Computed values

Crystal	Symmetry	Case	Functional	Calculated E_gap [eV]
HgZnSe2	P3m1	on the lattice of HgZnS2	HSE03	0.99